## aminated (001) surface of monoclinic HfO2 with bridging NH2 and OH densities of 3.8 and 3.8 nm⁻², respectively, reaction SiMe3(NMe2) → SiMe3* + NMe2* (SiMe3(NMe2) = (dimethylamino)trimethylsilane), at a gas pressure of 10 Pa, in a 1.06 nm² simulation cell
transition-state theory on optB88-vdW//r2SCAN+rVV10 results
remark: r2SCAN+rVV10 missed its lab check on sticking probabilities; the product can fall back, so it assumes a further step that takes 1 s; the slab has a lower form; with estimated vibrations
log10(r_net / s⁻¹) per site at 150 °C, competing reactions neglected: -18.2
log10(r_net / s⁻¹) per site at 250 °C, competing reactions neglected: -17.7
log10(r_net / s⁻¹) per site at 350 °C, competing reactions neglected: -17.4
log10(r_net / s⁻¹) per site at 450 °C, competing reactions neglected: -17.1

## the reaction Al(acac)(CH3)2* → Al(acac)(CH3)* + CH3* on Al/Rh-terminated RhAl(110), acac: acetylacetonate
rev-vdW-DF2 results
remark: this method missed its lab check; the saddle has no imaginary mode on a rigid slab; an earlier saddle may be higher
transition-state energy relative to the adsorbed reactant: 0.15 eV
transition-state level on the energy profile, with the gas-phase reactant as zero: -1.38 eV

## elementary step Ti(NH2)(HI)I2* → Ti(NH2)I2* + HI* on TiN(100) with mixed N/Ti termination
optB88-vdW//rev-vdW-DF2 results
remark: the same calculation in rev-vdW-DF2 missed its lab check; a bond is so stretched that an adsorbate may be little more than its pieces; the path may not begin at the reactant's pose
transition-state energy relative to the adsorbed reactant: 0.13 eV

## Y:Hf0.5Zr0.5O2 in the antipolar Pbca phase, 6.25 cation% Y, with compensating V_O on 1.56% of O sites, polar-phase (111) in-plane lattice, ε∥ = +3%, this phase in its lowest-energy epitaxial orientation, single quasirandom Hf15Zr15Y2O63 supercell
PBEsol results
remark: not checked against measurements
energy above the polar Pca2_1 film: -2.1 meV per formula unit

## amorphous-phase InGaZnO4, O atom (bonded to 2 In and 2 Zn; 3.32 Å from the defect) at interstitial H (charge -1; as a hydroxyl; nearest metals Ga at 2.5 Å, Ga at 2.5 Å, Ga at 2.8 Å, Ga at 2.9 Å and In at 3.0 Å)
HSE06 on r2SCAN geometries results
remark: such values missed their lab check; a learned potential made the glass; metals trap two of the electrons, and in HSE06 such forms are almost never as stable as charge +1; includes a lasting rearrangement of the glass
¹⁷O QCC (C_Q): 2.27 MHz

## *CH3CHCH → *CH3CCH + *H on RuAl(100) (Al-terminated)
r2SCAN+rVV10//rev-vdW-DF2 results
remark: the same calculation in rev-vdW-DF2 missed its lab check
transition-state energy relative to the adsorbed reactant: 1.11 eV

## the asymmetric 78° grain boundary (5 1 3)/(-5 2 1) in MnP-type NiSi
r²SCAN results
excess volume divided by interface area, δV: 0.14 Å
shortest Si-Si contact: 2.44 Å
shortest Si–Ni interatomic distance: 2.17 Å
shortest Ni-Ni contact: 2.41 Å

## gaseous CF3CH=CF2, name: 1,1,3,3,3-pentafluoropropene
B2GP-PLYP-D3(BJ)//ωB97X-D3(BJ) results
remark: not checked against measurements
anion VDE: 1.63 eV

## the reaction CH3NCH2* → CH3NCH* + H* on Si-terminated TaSi2(10-12)
rev-vdW-DF2 results
remark: this method missed its lab check
transition-state energy relative to the adsorbed reactant: 0.79 eV
transition-state level on the energy profile, with the gas-phase reactant as zero: -1.15 eV

## Y3Ir in No. 62, r2SCAN-relaxed structure, c < a < b
HSE06 + Boltzmann transport with a constant mean free path results
remark: not checked against measurements
transverse orbital magnetoresistance Δρ/ρ at Bλ = 100 T nm (averaged over three axes): 4.8 %
transverse orbital magnetoresistance Δρ/ρ at Bλ = 1000 T nm (averaged over three axes): 110 %
longitudinal Lorentz-force magnetoresistance Δρ/ρ0 (three-axis mean, B × mean free path = 100 T nm): 2.0 %
longitudinal Lorentz-force magnetoresistance Δρ/ρ0 (three-axis mean, B × mean free path = 1000 T nm): 32 %

## Si(111) with one F bonded to every outermost Si atom, etch step (*Si)3SiF + CF2(g) → (*Si)2SiF-CF2-*Si (CF2 inserting into the Si-Si back bond), surface area of 1.15 nm² per cell
transition-state theory on ωB97M-V//r2SCAN+rVV10 results
remark: r2SCAN+rVV10 missed its lab check on barriers
log10 of the gas-surface reaction rate per open site in s⁻¹ at 1 Torr and 25 °C, gas phase as the initial state: -4.7
log10 of the gas-surface reaction rate per open site in s⁻¹ at 1 Torr and 250 °C, gas phase as the initial state: -2.2
log10 of the gas-surface reaction rate per open site in s⁻¹ at 1 Torr and 600 °C, gas phase as the initial state: -0.8
log10 of the first-order rate constant in s⁻¹ for reaction of the adsorbed reactant at 25 °C: 3.7
log10 of the first-order rate constant in s⁻¹ for reaction of the adsorbed reactant at 250 °C: 7.1

## clean (110) surface of molybdenum, surface Mo atom (bonded to 10 Mo, and to 2 C of the adsorbate; 0.1 Å above the adsorbate-free surface's top heavy atom; one of 2 alike) beside intact adsorbed Pt(MeCp)Me3, surface coverage 0.89 nm⁻²
r2SCAN+rVV10 results
remark: partly dissociated, with a bond stretched by over 18%
Mo-Mo bond length (min): 2.62 Å
longest Mo-Mo bond distance: 3.19 Å
shortest Mo–C bond length to the adsorbate: 2.36 Å
distance from Mo to its farthest bonded C neighbour in the adsorbate: 2.66 Å

## low-cristobalite SiO2(101) (single-silanol coverage: 4.9 nm⁻²), band of the O-H stretch of weakly hydrogen-bonded OH bonded to Si (the higher in wavenumber of 2 such; 4 modes per cell) at the reacting site after the step O-H* + MoOCl4 → O-MoOCl3* + HCl, in-plane cell area of 1.6 nm²
r2SCAN+rVV10 results
remark: not checked against measurements; the product may have lower forms
surface-normal component of the infrared intensity per cell: 130 km/mol

## gaseous BH(AsH3), name: (arsine)hydridoboron
ωB97X-D3(BJ) results
remark: a ground state's spin is unsure; a species has a lower, rearranged form; the neutral has a lower form
central atom–ligand distance d(B–H): 1.189 Å
d(B–As): 1.932 Å
angle between the B–As and B–H bonds: 128 degrees

## H-terminated 4H-SiC(000-1) with bilayer steps, reaction SiH2(g) + H* → SiH3* (insertion in a surface bond) at a surface Si atom at a step's edge, A = 2.62 nm² per surface cell
ωB97M-V//r2SCAN+rVV10 results
remark: not checked against measurements; a structure isn't fully relaxed
ΔE‡ measured from the infinitely separated reactants: -0.65 eV

## Cu2O(100) with 5.6 bridging OH/nm² (model of native copper oxide), reaction O-H* + HfCl4 → O-HfCl3* + HCl, at a gas pressure of 10 Pa, in a 1.43 nm² simulation cell
transition-state theory on r2SCAN+rVV10 results
remark: this method missed its lab check on sticking probabilities; with estimated vibrations
kB T² d ln k/dT for the reaction from the adsorbed state at 250 °C: 0.83 eV
log₁₀ of the Arrhenius prefactor for the surface reaction starting from the adsorbed state, in s⁻¹, at 250 °C: 13.2
decadic logarithm of the rate coefficient in s⁻¹ for reaction out of the adsorbed state at 250 °C: 5.2
log10 kr (reverse reaction, kr in s⁻¹) at 250 °C: 12.5
log10 of the fraction of impinging molecules that react at 250 °C: 0.0

## calcium and silicon co-doped AlN, hexagonal BN-like polymorph with planarity enforced, 8.33% and 8.33% of cation sites respectively, lattice-matched in plane to wurtzite (0001), biaxially strained by -2%, one SQS supercell (Al40Ca4Si4N48)
PBEsol results
remark: not checked against measurements
film energy relative to the wurtzite-type film: 583.1 meV per formula unit

## *CH3C(C)CHCCH3 + *O → *CH3C(C)CHCCH2 + *OH on Ru(0001)
r2SCAN+rVV10//rev-vdW-DF2 results
remark: the same calculation in rev-vdW-DF2 missed its lab check
Ea relative to separately adsorbed reactants: 1.55 eV

## gas-phase reaction Ga(OtBu)3 + NH3 → Ga(NH2)(OtBu)2 + tBuOH
PBE0-D3(BJ) results
modulus of the imaginary harmonic frequency of the transition structure: 1137 cm^-1
transition-state N-H bond length (bond being broken): 1.345 Å
transition-state Ga-O bond length (bond being broken): 1.978 Å
dTS(O-H), forming bond: 1.183 Å
dTS(Ga-N), forming bond: 1.955 Å

## SiH4 adsorbate on β-phase Si3N4(0001) with 6.0 Si-H and 6.0 NH nm⁻², associative (non-dissociative) adsorption at 0.67 nm⁻²
rev-vdW-DF2//r2SCAN+rVV10 results
remark: not checked against measurements
ΔE_ads (negative means binding): -0.21 eV

## an isolated pair of neutral Cr and In atoms, lowest electronic state found, relative to the separate atoms
scalar-relativistic ωB97M-V results
remark: not checked against measurements
interaction energy ΔE_int at 1.2 Å: 68.91 eV
interaction energy ΔE_int at 1.3 Å: 46.09 eV
interaction energy ΔE_int at 1.4 Å: 30.76 eV
interaction energy ΔE_int at 1.5 Å: 20.59 eV
interaction energy ΔE_int at 1.6 Å: 13.83 eV
interaction energy ΔE_int at 1.8 Å: 6.021 eV

## O-vacancy defect near the interface of an amorphous HfO2 film on amorphous InGaZnO4, site with 2 Ga and 1 In neighbors in amorphous InGaZnO4, 6.3 Å away from interface 1
HISS results
remark: one site in one model; one charge is only metastable; the glass itself may hold the carrier; a nearby site is lower; a lower state of another sort isn't counted; not converged with the cell's size; a lower structure may be missing; the same calculation in HSE06 missed its lab check
(+2/+1) charge transition level above the VBM of amorphous InGaZnO4: 3.77 eV

## electron-attachment-induced cleavage of vapor-phase MoF2Cl2 into neutral MoF2Cl and the atomic chlorine anion
B2GP-PLYP-D3(BJ)//ωB97X-D3(BJ) results
remark: not checked against measurements
0 K thermochemical threshold energy: -0.15 eV

## one additional O atom incorporated in an amorphous Ru70Ta30 matrix, in one cell, at the highest saddle of the easiest endless path, with nearby atoms Ru 1.99, Ru 2.03, Ru 2.04, Ta 2.16, Ta 2.65 Å away
r²SCAN results
remark: a learned potential made the glass
imaginary vibrational frequency of O in the fixed host (lowest of three modes): 113 cm⁻¹
frozen-host O vibrational frequency ν2 (second of three in ascending order): 491 cm^-1
O vibrational frequency (frozen host, highest of three modes): 591 cm^-1